rev-vdW-DF2 run on BaMgH4 (space group Cmcm) finished: atomic volume = 13.3 Å3/atom
VASP (PBE) run on cation-first junction between Zn2Cd2STe3 and underlying GaSb held at +0% strain (remark: positive if it keeps its carrier in the second material) finished: valence-band lineup = 0.927 eV, ΔECB = -0.190 eV